DFT results

We ran r2SCAN meta-GGA on the (110) face of TiTaC2 (P4/mmm, tetragonal) and found that its work function Φ is 3.77 eV.
When V5Mn4Ru (P4/mmm) is calculated with r2SCAN meta-GGA, the G-modulus is 88 GPa and the elastic modulus is 206 GPa.